We ran r2SCAN+D3(BJ)-ATM on the (100) surface of Sc4AsS3 (space group I4/mmm) (10.4 Å film) and found that its E<sub>surf</sub> is 0.8 J/m^2.
We ran r2SCAN+SOC on C replacing B in Sc<sub>2</sub>Rh<sub>5</sub>B<sub>2</sub>Si (space group #127) (1/8 substitution) (remark: doubtful: it includes the strain energy of another functional's geometry) and found that its ΔE<sub>sub</sub> is 2.1 eV.
When the (110) surface of Ru<sub>2</sub>AgCu<sub>3</sub> (space group #38) (4.4 Å thick layer) is calculated with r²SCAN, the DOS near E<sub>F</sub> (about ±0.2 eV) is 0.708 states/eV per atom.
When a neutral Gd monovacancy in Gd<sub>2</sub>Si<sub>2</sub>O<sub>7</sub> (space group #12) (33-atom simulation cell) is calculated with DD-PBE0 (remark: doubtful), the calculated largest energy gap near the Fermi level is 5.527 eV, the calculated HOMO-LUMO energy gap ΔE<sub>HL</sub> is 0.897 eV, the net spin magnetic moment per cell is 32 μ_B and the maximum local spin moment is 6.919 μ_B.